{"formula": "gaseous HfF3(NH3)", "case": "name: amminetrifluorohafnium", "xc": "ωB97M-V//ωB97X-D3(BJ)", "remark": "not checked against measurements", "IE_v [eV]": 6.93, "adiabatic ionisation energy [eV]": 5.80, "electron affinity at the fixed neutral geometry [eV]": 0.50, "electron affinity (adiabatic) [eV]": 0.68, "anion vertical detachment energy [eV]": 0.86}
{"formula": "gaseous GaI", "case": "name: gallium monoiodide", "xc": "CCSD(T)//ωB97X-D3(BJ)", "IE_v [eV]": 9.04}
{"formula": "gaseous YOF", "case": "name: fluorooxoyttrium", "xc": "r²SCAN-D4//ωB97X-D3(BJ)", "remark": "not checked against measurements", "IE_v [eV]": 8.99, "adiabatic ionisation energy [eV]": 8.46, "electron affinity at the fixed neutral geometry [eV]": 1.14, "electron affinity (adiabatic) [eV]": 1.21, "anion vertical detachment energy [eV]": 1.26}
{"formula": "gaseous MoCl(PMe3)", "case": "name: chloro(trimethylphosphine)molybdenum", "xc": "PBE0-D3(BJ)//ωB97X-D3(BJ)", "remark": "not checked against measurements", "IE_v [eV]": 7.21, "adiabatic ionisation energy [eV]": 6.41, "electron affinity at the fixed neutral geometry [eV]": 0.23, "electron affinity (adiabatic) [eV]": 0.25, "anion vertical detachment energy [eV]": 0.30}
{"formula": "gaseous RhO3", "case": "name: rhodium trioxide", "xc": "B2GP-PLYP-D3(BJ)//ωB97X-D3(BJ)", "remark": "not checked against measurements", "IE_v [eV]": 11.47}
{"formula": "gaseous Mo(NH2)2", "case": "name: diamidomolybdenum", "xc": "r²SCAN-D4//ωB97X-D3(BJ)", "remark": "not checked against measurements", "IE_v [eV]": 7.23, "adiabatic ionisation energy [eV]": 6.78, "electron affinity at the fixed neutral geometry [eV]": 0.21, "electron affinity (adiabatic) [eV]": 0.26, "anion vertical detachment energy [eV]": 0.24}
{"formula": "gaseous NbF4(NHMe)", "case": "name: tetrafluoro(methylamido)niobium", "xc": "r²SCAN-D4//ωB97X-D3(BJ)", "remark": "not checked against measurements", "IE_v [eV]": 10.07, "electron affinity at the fixed neutral geometry [eV]": 0.80, "electron affinity (adiabatic) [eV]": 1.34, "anion vertical detachment energy [eV]": 1.76}
{"formula": "gaseous ScCl2(OiPr)", "case": "name: dichloro(isopropoxo)scandium", "xc": "PBE0-D3(BJ)//ωB97X-D3(BJ)", "remark": "not checked against measurements", "IE_v [eV]": 10.09, "adiabatic ionisation energy [eV]": 9.52, "electron affinity at the fixed neutral geometry [eV]": 1.01, "electron affinity (adiabatic) [eV]": 1.23, "anion vertical detachment energy [eV]": 1.49}
{"formula": "gaseous RuOF2", "case": "name: difluorooxoruthenium", "xc": "r²SCAN-D4//ωB97X-D3(BJ)", "remark": "not checked against measurements", "IE_v [eV]": 10.31, "electron affinity at the fixed neutral geometry [eV]": 1.97, "electron affinity (adiabatic) [eV]": 2.44, "anion vertical detachment energy [eV]": 2.54}
{"formula": "gaseous SiH(OEt)", "case": "name: ethoxohydridosilicon", "xc": "ωB97M-V//ωB97X-D3(BJ)", "remark": "not checked against measurements", "IE_v [eV]": 8.88, "adiabatic ionisation energy [eV]": 8.31, "electron affinity at the fixed neutral geometry [eV]": 0.08, "electron affinity (adiabatic) [eV]": 0.26, "anion vertical detachment energy [eV]": 0.37}
{"formula": "gaseous InMe2(NCO)", "case": "name: (isocyanato)dimethylindium", "xc": "r²SCAN-D4//ωB97X-D3(BJ)", "remark": "not checked against measurements", "IE_v [eV]": 9.10, "adiabatic ionisation energy [eV]": 8.70, "electron affinity (adiabatic) [eV]": 1.05, "anion vertical detachment energy [eV]": 1.90}
{"formula": "gaseous AlBr3(C2H4)", "case": "name: tribromo(ethylene)aluminium", "xc": "ωB97M-V//ωB97X-D3(BJ)", "remark": "not checked against measurements", "IE_v [eV]": 10.31, "adiabatic ionisation energy [eV]": 9.64, "electron affinity at the fixed neutral geometry [eV]": 0.15, "electron affinity (adiabatic) [eV]": 1.94, "anion vertical detachment energy [eV]": 3.21}
{"formula": "gaseous SOI2", "case": "name: diiodooxosulfur", "xc": "ωB97M-V//ωB97X-D3(BJ)", "remark": "not checked against measurements", "IE_v [eV]": 9.55, "adiabatic IE with rearrangement upon ionization [eV]": 9.32, "electron affinity at the fixed neutral geometry [eV]": 1.67, "electron affinity (adiabatic) [eV]": 2.84}
{"formula": "gaseous C2F5CN", "case": "name: pentafluoropropionitrile", "xc": "r²SCAN-D4//ωB97X-D3(BJ)", "remark": "this method's mean absolute error is over its lab check's limit", "IE_v [eV]": 12.90}
{"formula": "gaseous WBr4", "case": "name: tungsten tetrabromide", "xc": "PBE0-D3(BJ)//ωB97X-D3(BJ)", "remark": "not checked against measurements", "IE_v [eV]": 7.96, "adiabatic ionisation energy [eV]": 7.78, "electron affinity at the fixed neutral geometry [eV]": 1.76, "electron affinity (adiabatic) [eV]": 2.27, "anion vertical detachment energy [eV]": 2.78}
{"formula": "gaseous Zn(iBu)", "case": "name: isobutylzinc", "xc": "ωB97M-V//ωB97X-D3(BJ)", "remark": "not checked against measurements", "IE_v [eV]": 6.89, "adiabatic ionisation energy [eV]": 6.74, "electron affinity at the fixed neutral geometry [eV]": 0.68, "electron affinity (adiabatic) [eV]": 0.79, "anion vertical detachment energy [eV]": 0.88}
{"formula": "gaseous GaCl(NEtMe)", "case": "name: chloro(ethylmethylamido)gallium", "xc": "B2GP-PLYP-D3(BJ)//ωB97X-D3(BJ)", "remark": "not checked against measurements", "IE_v [eV]": 8.18, "electron affinity at the fixed neutral geometry [eV]": 1.53, "electron affinity (adiabatic) [eV]": 2.29, "anion vertical detachment energy [eV]": 2.86}
{"formula": "gaseous OsCl", "case": "name: osmium monochloride", "xc": "ωB97M-V//ωB97X-D3(BJ)", "remark": "not checked against measurements; includes a large, rough spin-orbit shift", "IE_v [eV]": 8.62, "adiabatic ionisation energy [eV]": 8.62, "electron affinity at the fixed neutral geometry [eV]": 1.48, "electron affinity (adiabatic) [eV]": 1.72}
{"formula": "gaseous PtCl3", "case": "name: platinum trichloride", "xc": "CCSD(T)//ωB97X-D3(BJ)", "remark": "not checked against measurements", "IE_v [eV]": 10.31, "adiabatic ionisation energy [eV]": 9.86, "electron affinity at the fixed neutral geometry [eV]": 4.07, "electron affinity (adiabatic) [eV]": 4.24, "anion vertical detachment energy [eV]": 4.35}
{"formula": "gaseous RuH2(CO)3", "case": "name: tricarbonyldihydridoruthenium", "xc": "r²SCAN-D4//ωB97X-D3(BJ)", "remark": "not checked against measurements", "IE_v [eV]": 9.50, "adiabatic IE with rearrangement upon ionization [eV]": 8.07, "electron affinity at the fixed neutral geometry [eV]": 1.53, "electron affinity (adiabatic) [eV]": 1.88, "anion vertical detachment energy [eV]": 2.04}
{"formula": "gaseous In(OH)2", "case": "name: dihydroxoindium", "xc": "CCSD(T)//ωB97X-D3(BJ)", "remark": "not checked against measurements", "IE_v [eV]": 8.51, "adiabatic ionisation energy [eV]": 7.70, "electron affinity at the fixed neutral geometry [eV]": 1.99, "electron affinity (adiabatic) [eV]": 2.47, "anion vertical detachment energy [eV]": 2.80}
{"formula": "gaseous InH2Cl", "case": "name: chlorodihydridoindium", "xc": "r²SCAN-D4//ωB97X-D3(BJ)", "remark": "not checked against measurements", "IE_v [eV]": 10.31, "adiabatic ionisation energy [eV]": 10.04, "electron affinity at the fixed neutral geometry [eV]": 0.57, "electron affinity (adiabatic) [eV]": 1.16, "anion vertical detachment energy [eV]": 2.02}
{"formula": "gaseous SiF3(OMe)", "case": "name: trifluoro(methoxy)silane", "xc": "B2GP-PLYP-D3(BJ)//ωB97X-D3(BJ)", "remark": "not checked against measurements", "IE_v [eV]": 12.24, "adiabatic ionisation energy [eV]": 11.27}
{"formula": "gaseous Ti(MeCp)F3", "case": "name: trifluoro(methylcyclopentadienyl)titanium", "xc": "r²SCAN-D4//ωB97X-D3(BJ)", "remark": "not checked against measurements", "IE_v [eV]": 9.34, "adiabatic ionisation energy [eV]": 8.81, "electron affinity at the fixed neutral geometry [eV]": 0.27, "electron affinity (adiabatic) [eV]": 0.81, "anion vertical detachment energy [eV]": 1.32}
{"formula": "gaseous TiOI", "case": "name: iodooxotitanium", "xc": "r²SCAN-D4//ωB97X-D3(BJ)", "remark": "not checked against measurements", "IE_v [eV]": 8.14, "adiabatic ionisation energy [eV]": 7.69, "electron affinity (adiabatic) [eV]": 1.72}
{"formula": "gaseous GeH3(NEtMe)", "case": "name: (ethylmethylamino)germane", "xc": "ωB97M-V//ωB97X-D3(BJ)", "remark": "not checked against measurements", "IE_v [eV]": 8.25, "adiabatic ionisation energy [eV]": 7.61}
{"formula": "gaseous CFBrI", "case": "name: bromofluoroiodomethyl radical", "xc": "ωB97M-V//ωB97X-D3(BJ)", "remark": "not checked against measurements", "IE_v [eV]": 8.45, "electron affinity at the fixed neutral geometry [eV]": 1.03, "electron affinity (adiabatic) [eV]": 2.41, "anion vertical detachment energy [eV]": 3.39}
{"formula": "gaseous Mg(OH)(OMe)", "case": "name: hydroxo(methoxo)magnesium", "xc": "PBE0-D3(BJ)//ωB97X-D3(BJ)", "remark": "not checked against measurements", "IE_v [eV]": 9.37, "adiabatic ionisation energy [eV]": 9.08, "electron affinity (adiabatic) [eV]": 0.48, "anion vertical detachment energy [eV]": 1.05}
{"formula": "gaseous NF2", "case": "name: nitrogen difluoride", "xc": "CCSD(T)//ωB97X-D3(BJ)", "remark": "not checked against measurements", "IE_v [eV]": 11.95, "adiabatic ionisation energy [eV]": 11.57, "electron affinity at the fixed neutral geometry [eV]": 0.42, "electron affinity (adiabatic) [eV]": 1.08, "anion vertical detachment energy [eV]": 1.53}
{"formula": "gaseous Ga(vinyl)3", "case": "name: trivinylgallium", "xc": "B2GP-PLYP-D3(BJ)//ωB97X-D3(BJ)", "remark": "not checked against measurements", "IE_v [eV]": 9.67, "adiabatic ionisation energy [eV]": 8.71, "electron affinity (adiabatic) [eV]": 0.20, "anion vertical detachment energy [eV]": 0.69}
{"formula": "gaseous SnF4(CO)", "case": "name: carbonyltetrafluorotin", "xc": "r²SCAN-D4//ωB97X-D3(BJ)", "remark": "not checked against measurements", "IE_v [eV]": 13.16, "electron affinity at the fixed neutral geometry [eV]": 0.96, "adiabatic EA with the anion optimized to a complex of weakly interacting fragments [eV]": 2.39, "E(neutral) − E(anion) at the optimised anion geometry (weakly bound fragments) [eV]": 4.00}
{"formula": "gaseous NbCl4(NCO)", "case": "name: tetrachloro(isocyanato)niobium", "xc": "ωB97M-V//ωB97X-D3(BJ)", "remark": "not checked against measurements", "IE_v [eV]": 11.01, "adiabatic ionisation energy [eV]": 10.04, "electron affinity at the fixed neutral geometry [eV]": 2.98, "electron affinity (adiabatic) [eV]": 3.41, "anion vertical detachment energy [eV]": 3.68}